Compound  Symmetry  Case  Functional  Remark  Result
tetragonal La2TiIr4P3  P-4m2, no. 115  -  DFT-r2SCAN  -  DOS within ~0.4 eV of EF 0.509 states/eV per atom
monoclinic IrPt4Pd3  C2/m, no. 12  neutral antisite Pd on the Ir sublattice, periodic cell with 32 atoms  DFT-r2SCAN  -  DOS within ~0.4 eV of EF 1.430 states/eV per atom
rhombohedral Pd4Bi4Te3Se  R3, no. 146  -  DFT-PBEsol  -  DOS within ~0.4 eV of EF 0.425 states/eV per atom; PdBiSe–PdBiTe mixing energy (P213 endmembers as reference) 8.374 meV/atom
trigonal BaAuP  P-3m1, no. 164  -  r2SCAN+SOC  -  DOS within ~0.4 eV of EF 0.127 states/eV per atom
monoclinic RuCo2PtAl4  C2/m, no. 12  Zn replacing Co, 1 in every 8 substituted  DFT-HSE06  -  DOS within ~0.4 eV of EF 0.202 states/eV per atom; spin polarisation in the vicinity of the Fermi level 7.46 %; total magnetization of the cell 6.813 μ_B; max. atomic spin moment ms 1.415 μ_B
CaNi4Sb2  P42/mnm  -  DFT-HSE06  -  DOS within ~0.4 eV of EF 0.549 states/eV per atom
rhombohedral Co3GaAl3  R-3m, no. 166  neutral antisite Ga on the Co sublattice, periodic cell with 28 atoms  HSE12s  -  DOS within ~0.4 eV of EF 0.188 states/eV per atom; spin polarisation in the vicinity of the Fermi level -2.37 %; total magnetization of the cell 14.78 μ_B; max. atomic spin moment ms 1.653 μ_B
hexagonal Y3Rh2AuIn3  P-62m, no. 189  Cd replacing In, 5.56% Cd substitution  HISS  -  DOS within ~0.4 eV of EF 0.499 states/eV per atom
tetragonal Pd4NiAlP  P4/mmm, no. 123  -  MS0  -  DOS within ~0.4 eV of EF 0.252 states/eV per atom
Ta3Nb2N5  P-6m2  -  OFR2  -  DOS within ~0.4 eV of EF 0.099 states/eV per atom
tetragonal CoPd2Al3  P4/mmm, no. 123  Au replacing Co, 1 in every 4 substituted  WC  -  DOS within ~0.4 eV of EF 0.415 states/eV per atom; spin polarisation in the vicinity of the Fermi level -11.62 %; max. atomic spin moment ms 0.618 μ_B
Fe12AlGa3  Imm2  -  DFT-PBEsol  -  DOS within ~0.4 eV of EF 0.847 states/eV per atom; spin polarisation in the vicinity of the Fermi level -6.61 %; max. atomic spin moment ms 2.159 μ_B; Fe3Ga–Fe3Al mixing energy (P63/mmc endmembers as reference) 1.024 meV/atom
hexagonal ZrNiAl  P-62m, no. 189  Sc replacing Zr, 1 in every 9 substituted  DFT-r2SCAN  -  DOS within ~0.4 eV of EF 0.501 states/eV per atom
triclinic La13Zn2  P-1, no. 2  neutral vacant La site (site 1 of 7), periodic cell with 30 atoms  DFT-HSE06  -  DOS within ~0.4 eV of EF 1.081 states/eV per atom
orthorhombic Co2PtCu5  Cmmm, no. 65  -  DFT-PBEsol  -  DOS within ~0.4 eV of EF 0.917 states/eV per atom; spin polarisation in the vicinity of the Fermi level -64.29 %; max. atomic spin moment ms 1.628 μ_B
A15 Mo3Pt  Pm-3n  Ag substituting for Pt, 1 in 8  DFT-r2SCAN  -  DOS within ~0.4 eV of EF 0.940 states/eV per atom
monoclinic Sr2ScZrO6  P21/c, no. 14  neutral antisite Sr on the Sc sublattice, periodic cell with 40 atoms  AM05  -  DOS within ~0.4 eV of EF 0.862 states/eV per atom
Pd20Te7  R-3  Ni substituting for Pd (site 3 of 4), 1 in 20  BEEF-vdW  -  DOS within ~0.4 eV of EF 0.471 states/eV per atom
MgPd2Zn  P4/mmm  -  DFT-HSE06  -  DOS within ~0.4 eV of EF 0.192 states/eV per atom; G_VRH 60.47 GPa; Hill-averaged Young's modulus 155.4 GPa; elastic stiffness c11 183.7 GPa; elastic stiffness c12 88.85 GPa; elastic stiffness c13 95.74 GPa
orthorhombic In3GeO6  Cmc21, no. 36  neutral vacant O site (site 1 of 4), periodic cell with 40 atoms  DFT-r2SCAN  -  DOS within ~0.4 eV of EF 0.069 states/eV per atom
rhombohedral CdOsF6  R-3, no. 148  neutral vacant Cd site, periodic cell with 32 atoms  r2SCAN+rVV10  doubtful: the run may have ended in a false, metastable or unconverged electronic or spin state  DOS within ~0.4 eV of EF 0.234 states/eV per atom; spin polarisation in the vicinity of the Fermi level -100 %
fluorite-type PtSn2  -  Sb replacing Pt, 1 in every 8 substituted  SCAN  doubtful  DOS within ~0.4 eV of EF 0.437 states/eV per atom
tetragonal MoPt7  I4/mmm, no. 139  -  OFR2  -  DOS within ~0.4 eV of EF 1.129 states/eV per atom
TiPd2Zn3  P4mm  -  DFT (LDA)  -  DOS within ~0.4 eV of EF 0.578 states/eV per atom; spin polarisation in the vicinity of the Fermi level 1.55 %; max. atomic spin moment ms 0.350 μ_B
pyrite-type ruthenium(IV) oxide  -  -  vdW-DF-cx  -  DOS within ~0.4 eV of EF 0.555 states/eV per atom
cubic NiCu3  Pm-3m, no. 221  -  BEEF-vdW  -  DOS within ~0.4 eV of EF 0.666 states/eV per atom
orthorhombic IrCu2Al4  Cmmm, no. 65  neutral vacant Ir site, periodic cell with 28 atoms  DFT-HSE06  -  DOS within ~0.4 eV of EF 0.192 states/eV per atom
hexagonal Y5Sb3  P63/mcm, no. 193  -  SOGGA11  -  DOS within ~0.4 eV of EF 0.799 states/eV per atom
monoclinic Sc3Sb2Te  C2/m, no. 12  Mn replacing Sb, 1 in every 10 substituted  DFT-r2SCAN  -  DOS within ~0.4 eV of EF 0.350 states/eV per atom
platinum (Pt)  -  -  MS2  -  DOS within ~0.4 eV of EF 1.470 states/eV per atom
monoclinic TiCo2NiSi2  P21/m, no. 11  -  mBEEF  -  DOS within ~0.4 eV of EF 0.597 states/eV per atom
rhombohedral Mg3Ag2Al7  R-3m, no. 166  neutral antisite Al on the Ag sublattice, periodic cell with 48 atoms  PBEsol+D3(BJ)  -  DOS within ~0.4 eV of EF 0.352 states/eV per atom